DFT results

We ran GFN1-xTB (tight binding) on SnGeSi8 (Cm) and found that its GH is 40.49 GPa, its Young's modulus (Voigt–Reuss–Hill average) is 104.4 GPa, its highest Gamma-point phonon wavenumber of the calculated cell is 463.7 cm⁻¹, its mixing energy relative to GeSi₄ and SnSi₄ in the C2/m structure is -16.47 meV/atom, its Poisson's ratio (Voigt–Reuss–Hill average) is 0.289 and its theoretical Vickers hardness (Hv, empirical model) is 6.114 GPa.

We ran MACE-MPA-0 (machine-learned potential) on CoNi3Cu2 (P3m1) and found that its GH is 82.85 GPa, its Young's modulus (Voigt–Reuss–Hill average) is 215.9 GPa, its elastic stiffness coefficient c11 is 325.9 GPa, its elastic stiffness coefficient c12 is 130.9 GPa, its elastic stiffness coefficient c13 is 100.1 GPa and its elastic stiffness coefficient c33 is 332.9 GPa.

When Ti2WNi (P4/mmm) is calculated with SevenNet-l3i5 (machine-learned potential), the GH is 43.97 GPa, the Young's modulus (Voigt–Reuss–Hill average) is 121.4 GPa, the elastic stiffness coefficient c11 is 215.3 GPa, the elastic stiffness coefficient c12 is 144.9 GPa, the elastic stiffness coefficient c13 is 148.6 GPa and the elastic stiffness coefficient c33 is 209.1 GPa.

When Zr₂N₂O (I4/mmm, tetragonal) is calculated with SevenNet-l3i5 (machine-learned potential), the GH is 31.88 GPa, the Young's modulus (Voigt–Reuss–Hill average) is 88.98 GPa, the elastic stiffness coefficient c11 is 162.6 GPa, the elastic stiffness coefficient c12 is 121.5 GPa, the elastic stiffness coefficient c13 is 124.1 GPa and the elastic stiffness coefficient c33 is 236.2 GPa.

We ran PET-OMAD-S (machine-learned potential) on TaNb₂ (Fd-3m, cubic) and found that its GH is 35.64 GPa, its Young's modulus (Voigt–Reuss–Hill average) is 99.91 GPa, its elastic stiffness coefficient c11 is 217.4 GPa, its elastic stiffness coefficient c12 is 145.1 GPa, its elastic stiffness coefficient c44 is 35.33 GPa and its highest Gamma-point phonon wavenumber of the calculated cell is 326.7 cm⁻¹.

We ran PET-MAD-S 1.6 (machine-learned potential) on Rb₂PbCd₂S₄ (C2/m, monoclinic) and found that its GH is 14.66 GPa, its Young's modulus (Voigt–Reuss–Hill average) is 37.61 GPa, its Poisson's ratio (Voigt–Reuss–Hill average) is 0.283, its longitudinal sound velocity vl (polycrystalline) is 3.209 km/s, its vt (polycrystal) is 1.766 km/s and its θD from elastic constants is 191.4 K.

We ran PET-OMat-S (machine-learned potential) on BaAs2 (C2/c) and found that its GH is 15.39 GPa, its Young's modulus (Voigt–Reuss–Hill average) is 40.41 GPa, its Poisson's ratio (Voigt–Reuss–Hill average) is 0.313, its longitudinal sound velocity vl (polycrystalline) is 3.252 km/s, its vt (polycrystal) is 1.697 km/s and its θD from elastic constants is 182.4 K.

When B33 HfPt is calculated with PET-OMAD-S (machine-learned potential), the GH is 62.37 GPa, the Young's modulus (Voigt–Reuss–Hill average) is 167.8 GPa, the Poisson's ratio (Voigt–Reuss–Hill average) is 0.346, the longitudinal sound velocity vl (polycrystalline) is 3.946 km/s, the vt (polycrystal) is 1.917 km/s and the θD from elastic constants is 243.5 K.